HSE06 run on (100) Nb5Ni surface [Cmmm], film thickness 9.1 Å finished: near-Fermi-level density of states (DOS, window half-width ≈ 0.2 eV) = 0.870 states/eV per atom